Calculated properties

Within LAK ΔSCF on r2SCAN geometries, the O atom (of those within 4 Å) whose 1s level changes most at an O vacancy holding one H (charge -1; with two electrons trapped on metals) in InGaZnO₄ in the amorphous phase (remark: not checked against measurements; a learned potential made the glass; without the cell's charged background, about 0.2 eV higher per unit of positive charge; some sites may ionize in a larger cell; some sites aren't minima in HSE06; some sites include a lasting rearrangement of the glass; most sites are probably less stable than at charge +1) is found to have an O 1s core-level shift (CLS) averaged over 47 sites and referenced to the mean O binding energy in the defect-free film of -0.46 eV, a lowest O 1s core-level shift among 47 sites, relative to the mean O 1s binding energy of the defect-free film of -1.32 eV, a XPS binding-energy shift of O 1s from the oxygen average in the defect-free film (highest value among 47 sites) of 0.90 eV, an O 1s core-level binding energy shift relative to the O average in the defect-free film, averaged over the 4 sites bonded to 2 Ga and 1 Zn of -0.19 eV, an O 1s core-level binding energy shift relative to the O average in the defect-free film, averaged over the 4 sites bonded to 1 Ga and 2 Zn of -0.71 eV and an O 1s core-level binding energy shift relative to the O average in the defect-free film, averaged over the 8 sites bonded to 2 In and 1 Ga of -0.29 eV. Tricarbonyl(trimethylenemethane)ruthenium adsorbed on a full inhibitor layer of trimethoxy(phenyl)silane (bound by SiPh(OMe)3 + H* → SiC8H11O2* + CH4O; 2.1 per nm²), less one molecule per cell, on a-SiO₂ with a surface OH coverage of 4.1 per nm² (1.45 nm² periodic slab model) was studied in transition-state theory on r2SCAN+rVV10 (remark: not checked against measurements; one patch of a glass that a learned potential made; the reference layer relaxed to a lower form; the slab has a lower form; with estimated vibrations), where its Arrhenius desorption activation energy of the intact molecule at 250 °C equals 0.67 eV, its log10 of the prefactor of molecular desorption in s⁻¹ at 250 °C equals 17.6, its 150 °C rate constant for desorption as the intact molecule, as log10(k/s⁻¹) equals 9.6, its 250 °C rate constant for desorption as the intact molecule, as log10(k/s⁻¹) equals 11.1 and its 350 °C rate constant for desorption as the intact molecule, as log10(k/s⁻¹) equals 12.1. A Cl atom (bonded to Nb; Cl-Nb 2.33 Å; one of 4 alike) of intact adsorbed NbCl5 on H–Si(100)(2×1) with one Si–H bond per dimer atom (adsorbed at a surface density of 0.85 × 10¹⁴ per cm²) was studied in HSE06 ΔSCF on r2SCAN+rVV10 geometries (remark: not checked against measurements; less sure, as electrons probably drifted into a level that the hole pulls down), where its Cl 2p3/2 XPS chemical shift with respect to the Cl atom of gas-phase NbCl₅ that is bound to Nb and lies 2.27 Å from its non-hydrogen neighbour equals -2.40 eV. Within transition-state theory on r2SCAN+rVV10, tricarbonyl(cycloheptatriene)molybdenum adsorbed on a full inhibitor layer of 3-hexyne (bound by hexyne → C6H9* + ½ H2; 3.4 per nm²), less one molecule per cell, on clean W(110) (1.48 nm² periodic slab model) (remark: not checked against measurements; it binds more strongly between the inhibitors; with estimated vibrations) is found to have an Arrhenius desorption activation energy of the intact molecule at 250 °C of 0.99 eV, a log10 of the prefactor of molecular desorption in s⁻¹ at 250 °C of 22.1, a 150 °C rate constant for desorption as the intact molecule, as log10(k/s⁻¹) of 10.3 and a 250 °C rate constant for desorption as the intact molecule, as log10(k/s⁻¹) of 12.6. Within ωB97M-V//ωB97X-D3(BJ), gaseous Te(CF3)2 (name: bis(trifluoromethyl)tellurium) is found to have a root-mean-square orbital radius r_rms of the excess electron (relaxed anion) of 2.0 Å. Within ωB97M-V//ωB97X-D3(BJ), the gas-phase dissociation SnH2(OH2)⁺ (in loosely held pieces) → SnH(OH2) + H⁺ (remark: not checked against measurements) is found to have a dissociation energy at 0 K of 9.10 eV. Within ωB97M-V//ωB97X-D3(BJ), the gas-phase dissociative electron attachment e⁻ + BCl(NMe2) → BCl⁻ + NMe2 (remark: not checked against measurements) is found to have an E_th (thermochemical, 0 K) of 3.69 eV. Within r2SCAN on r2SCAN+rVV10 geometries, a free-standing (100) film of 8 cation layers cut from anatase (I41/amd) TiO2 (2×1 cell, with 2 NH3 taken up on each face per 72 Å² cell) (remark: not checked against measurements; these methods wrongly put other TiO2 phases below rutile) is found to have an energy relative to bulk rutile (P42/mnm) and isolated NH₃ at 0 K of 80.9 meV per cation and an E_rel of the parent bulk (ref. bulk rutile, P42/mnm) of -42.5 meV per cation. A titanium-on-silicon antisite defect in C54 titanium disilicide was studied in r2SCAN (remark: not checked against measurements), where its relaxation volume ΔV_rel equals 5.7 Å3, its slope of the defect formation energy versus biaxial strain in the (001) plane (tensile positive) equals -29 meV/% and its strain derivative of the defect formation energy under uniaxial tension along [100] equals -25 meV/%. Within PBEsol, Cr on Al's site in Al in Fm-3m (remark: this method missed its lab check) is found to have a relaxation volume ΔV_rel of -8.8 Å3, a slope of the defect formation energy versus biaxial strain in the (111) plane (tensile positive) of 50 meV/% and a strain derivative of the defect formation energy under uniaxial tension along [100] of 14 meV/%. ZrO₂:Mn (Pca2₁, 6.25% cation-site substitution, 3.12% of O sites vacant for charge balance) (fully relaxed (zero stress), one Zr₃₀Mn₂O₆₂ SQS realization, single ferroelectric domain, Voigt axes 1 ∥ long lattice vector and 3 ∥ P counted from fluorite) was studied in r2SCAN (remark: not checked against measurements), where its elastic constant C44 equals 73 GPa, its elastic constant C55 equals 68 GPa and its elastic constant C66 equals 100 GPa. Within PBEsol + Boltzmann transport with a constant mean free path, Nb3B3C in Cmcm (r2SCAN structure, axes c < a < b) (remark: the same calculation in r2SCAN missed its lab check; so anisotropic that a polycrystal's value can lie far from the mean) is found to have an apparent carrier concentration from the magnitude of the mean Hall coefficient at 295 K of 1.89 ×10²² cm⁻³ and a μ_H(295 K) per nm of mean free path of 1.99 cm²/(V s). Ti-substituted Pbca Hf₀.₅Zr₀.₅O₂ (antipolar orthorhombic), Ti/(all cations) = 6.25% (film constrained in plane to the (001) net of the polar phase, biaxially strained by 0%, own lowest-energy orientation, alloy modeled by one Hf₁₅Zr₁₅Ti₂O₆₄ SQS) was studied in r2SCAN+rVV10 (remark: not checked against measurements), where its shortest pseudocubic lattice parameter equals 4.994 Å, its middle pseudocubic lattice parameter equals 5.019 Å and its longest pseudocubic axis equals 5.243 Å. The reaction HF(g) → HF(surface, split or whole) on hydroxylated bixbyite In2O3(111), with 3.4 bridging OH per nm², after adsorbing 1.1 HF per nm² (1.78 nm² cell) was studied in RPBE//r2SCAN+rVV10 (remark: not checked against measurements; a rebuilt layer, which a real surface needn't reach), where its cumulative average reaction energy up to this coverage, starting from zero equals -0.99 eV and its average ΔE of reaction over the coverage range from 0.6 per nm² to the present coverage equals -1.01 eV. a Si DB (back bonds: 2 Ge, 1 Si) near the HfO₂/SiO₂/Si₀.₇₅Ge₀.₂₅(001) interface (Si₀.₇₅Ge₀.₂₅ pseudomorphic to Si) (0.6 Å into the Si0.75Ge0.25 from interface 4, the lower (001) face of Si0.75Ge0.25 against SiO2, total charge 0, reaction: Si-H + NH3 → Si-NH2 + H2) was studied in r2SCAN + transition-state theory with a kT/h prefactor (remark: one path at one site in one model; the bonds that change differ from those named; an end point may not be fully relaxed; more than one step, with one saddle converged; not checked against measurements), where its common logarithm of the forward rate coefficient in s⁻¹, with zero-point correction, at 125 °C equals -0.1 and its common logarithm of the forward rate coefficient in s⁻¹, with zero-point correction, at 400 °C equals 5.4. Within B2GP-PLYP-D3(BJ)//ωB97X-D3(BJ), the WF₂ + O⁺ + 2e⁻ channel in the electron ionization of gas-phase WOF₂ (remark: not checked against measurements; a ground state's spin is unsure) is found to have an E_th (thermochemical, 0 K) of 21.27 eV. Within LDA, P42/nmc tetragonal HfO₂, La on 6.25% of cation sites, compensating O vacancies on 1.56% of O sites (film constrained in plane to the (111) net of the polar phase, biaxially strained by -3%, own lowest-energy orientation, alloy modeled by one Hf₃₀La₂O₆₃ SQS) (remark: not checked against measurements; the tetragonal cell is distorted, and is tetragonal only on average) is found to have a shortest pseudocubic lattice parameter of 5.031 Å, a middle pseudocubic lattice parameter of 5.051 Å and a longest pseudocubic axis of 5.091 Å. One H2 molecule in amorphous Al3O3N (at one cell's bottleneck, in a ring of 4 Al, 1 N and 3 O atoms, centred 0.94 Å from the nearest atom of the undisturbed glass, closest contact H to O 1.60 Å) was studied in PBE0-D3(BJ) on r2SCAN+rVV10 geometries (remark: not checked against measurements; a learned potential made the glass; bonds of the glass change; for the intact gas, which may also react with the glass), where its permeation energy barrier ΔE_perm (top of the easiest pathway through the glass, with the free gas as zero) equals 2.25 eV and its migration energy E_m (deepest site to the peak of the lowest-barrier path across the glass) equals 1.99 eV. Within PBEsol, Cl substituting for Si at the coincidence interface of tetragonal MoSi₂(110) with N-terminated TiN(111) (one solute atom per 0.71 nm², with TiN strained 0.9% and 0.6% to fit a 4:9 surface-cell match at 0.1° rotation) (remark: the same calculation in r2SCAN missed its lab check; an idealized interface, with no sites tried inside the TiN; the fracture surfaces are metastable) is found to have a Rice-Wang ΔW_sep per solute, solute retained on the cleaved TiN surface (< 0 embrittling) of -0.15 eV. the reaction PdOCl⁺(g) → PdO(g) + Cl⁺(g) was studied in ωB97M-V//ωB97X-D3(BJ) (remark: not checked against measurements; spin-contaminated), where its dissociation energy at 0 K equals 5.23 eV. Within TASK on r2SCAN geometries, the P63mc phase of GaN incorporating 1.2×10²¹ Zn atoms per cm³ in place of 2.78% of its Ga atoms (periodically doped with neutral impurities, r2SCAN cell parameters from before doping, excluding SOC) (remark: not checked against measurements) is found to have a rigid-band E_V − E_F of the undoped host at the same hole density of 0.164 eV and a Fermi-level DOS of the undoped crystal in the rigid-band approximation (RBA) at the same hole density p of 1.2e+22 per eV per cm³. the C54 TiSi2(001) / 7 atomic planes of Ta-terminated rock-salt TaN(111) / C54 TiSi2(001) junction (listed from the bottom up, matched at 3:7:3 surface cells, strained by up to 0.4%, each crystal's close-packed rows turned from the last one's by 18° then 18°, with a the shortest axis and c the longest) was studied in r2SCAN (remark: an idealized interface; a lower structure may exist), where its TiSi₂/TaN interfacial spacing (TiSi₂ underneath) equals 2.26 Å, its minimum Si-N distance at the interface between the lower TiSi₂ and the TaN equals 3.46 Å, its minimum Si-Ta distance at the interface between the lower TiSi₂ and the TaN equals 2.46 Å, its minimum Ti-N distance at the interface between the lower TiSi₂ and the TaN equals 3.72 Å and its minimum Ti-Ta distance at the interface between the lower TiSi₂ and the TaN equals 2.67 Å. Within r2SCAN, 4H-SiC (P63mc) with As on 1.56% of the Si sites (7.6×10²⁰ cm⁻³) (periodic array of neutral dopants, site beside 4 C (quasi-cubic), at the undoped r2SCAN lattice, site symmetry 3m, no spin-orbit coupling) (remark: not checked against measurements; another form is close in energy, and other methods may prefer it) is found to have a shift with doping of the lowest-lying state of the split conduction band minimum (CBM) of -0.099 eV, a spectral weight of the lowest sublevel of the split CBM of 24 %, a shift with doping of the next-to-lowest level of the split conduction band minimum (CBM) of -0.033 eV and a CB-edge spectral weight in the 2nd-lowest split level of 73 %. Within transition-state theory on rev-vdW-DF2//r2SCAN+rVV10, the reaction imidazole → N2C3H3* + H* (by N-H scission, with the H going to the surface's N) on clean TiN(100) surface (lateral cell area 1.16 nm², under 10 Pa of gas) (remark: this method missed its lab check on sticking probabilities; its electronic state is in doubt; the product can fall back, so it assumes a further step that takes 1 s; with estimated vibrations) is found to have a common logarithm of the net per-site reaction rate in s⁻¹ at 150 °C, competition from other reactions ignored of -6.4, a common logarithm of the net per-site reaction rate in s⁻¹ at 250 °C, competition from other reactions ignored of -7.7, a common logarithm of the net per-site reaction rate in s⁻¹ at 350 °C, competition from other reactions ignored of -8.6 and a common logarithm of the net per-site reaction rate in s⁻¹ at 450 °C, competition from other reactions ignored of -9.2. Within r2SCAN+rVV10, the reaction Si2H6(g) → Si2H5* + H* (dissociative adsorption; Si2H5 goes to the Sb atom and H to the Si atom) at the two atoms of one dimer (bare Si and bare Sb) on 2×1 reconstruction of the clean Si(001) surface (2.36 nm² simulation cell) (remark: the saddle covers only part of the step) is found to have a transition-state interatomic distance of the Si–Sb bond made in the reaction of 3.97 Å, a transition-state interatomic distance of the H–Si bond made in the reaction of 1.96 Å, a d(Si–H) at the TS (bond cleaved) of 1.61 Å and a lower bound on the imaginary frequency of the transition state of 227 cm^-1. The reaction C4H10O3P* + H2O → BuPO3H2 + OH* at a full inhibitor layer of butylphosphonic acid (bound by BuPO3H2 + OH* → PC4H10O3* + H2O; 4.5 per nm²) on hydroxylated monoclinic ZrO₂(1̄11) facet bearing 4.5 bridging OH groups per square nanometer (1.33 nm² periodic slab model) was studied in r2SCAN+rVV10 (remark: the reference surface relaxed to a lower form), where its Bader charge of the reacting H atom at the transition state equals 0.64 e. Within ωB97M-V//r2SCAN+rVV10, the ligand transfer F* + AlCl(CH3)2 → CH3* + AlFCl(CH3), which hands CH3 to a top Ga atom (originally bonded to 3 F and 2 O; already with 1 CH3 in place of as many F) on fluorinated β-Ga₂O₃(010), θ(F) = 11.6 nm⁻² (in-plane supercell area: 1.37 nm2) (remark: r2SCAN+rVV10 missed its lab check on barriers; a higher saddle may lie on the way; a lower path may exist; the barrier may be largely the molecule's release from another site; the surface is metastable, as it has a lower form) is found to have an activation barrier relative to the adsorbed state of 1.95 eV, a transition-state energy vs. reactants at infinite separation of -0.20 eV and an activation energy of the reverse reaction, measured from the adsorbed products of 0.61 eV. Cu_Ru at the (112) APB in ruthenium aluminide (RuAl) in Pm3̄m, no. 221 (displacement vector 1/2[111̄], after lateral displacement from the ideal structure) was studied in r2SCAN (remark: not checked against measurements), where its segregation energy at the site closest to the fault plane (negative = bound) equals 0.169 eV. the reaction MoO2(acac)2* + H* → MoO2(acac)* + Hacac* on Mo(110) precovered with 9.1 H per nm² (1.75 nm² cell, Hacac: acetylacetone (enol), acac: acetylacetonate) was studied in optB88-vdW//rev-vdW-DF2 (remark: the same calculation in rev-vdW-DF2 missed its lab check on clean surfaces' barriers; the barrier may be too high, as the path starts above the reactants' lowest state; the barrier may be too low, as DFT didn't follow the whole path; a lower path may have been missed; DFT didn't follow the whole path), where its activation energy E_a (reference: reactants adsorbed separately) equals 2.25 eV. the reaction RhO(hfac)* → Rh(hfac)* + O* on Rh(211) (hfac: hexafluoroacetylacetonate) was studied in harmonic transition-state theory on rev-vdW-DF2 (remark: this method missed its lab check on barriers; the barrier may be far too high, as the path may not begin at the reactant's lowest pose; no saddle was found on the path), where its log10 k_fwd (s⁻¹) at 200 °C equals 6.4, its log10 k_fwd (s⁻¹) at 300 °C equals 7.8, its log10 k_fwd (s⁻¹) at 400 °C equals 8.7 and its log₁₀(k_−1/s⁻¹), reverse step, per site with θ = 1 for each reacting adsorbate, T = 300 °C equals 7.6. Within r2SCAN, the tungsten–vacancy pair moving on the tantalum sublattice in bcc tantalum (path: the lowest for long-range travel) is found to have a migration energy barrier of 1.57 eV. Hf₀.₅Zr₀.₅O₂:La (Pca2₁, 6.25% cation-site substitution, 1.56% of O sites vacant for charge balance) (film orientation (111), -3% biaxial strain, Hf₁₅Zr₁₅La₂O₆₃ simulation cell, one quasi-random structure) was studied in LDA (remark: not checked against measurements), where its tr(ε^S)/3 (static, relative) equals 26.7, its static dielectric constant normal to the film at fixed strain equals 27.9, its direction-averaged optical permittivity equals 5.29, its ε_aa(0) at fixed strain, a being the long axis equals 20.8, its static dielectric tensor component ε_22 at constant strain equals 25.0 and its ε_c at fixed strain (static, polar axis) equals 34.4.